We ran GGA-PBEsol on HfZr3Si4 (Pm) (on the lattice of HfTi3Si4) and found that its mean nearest-neighbour (NN) spacing is 2.484 Å and its average Zr-site bond length (7 nearest neighbors) is 2.646 Å.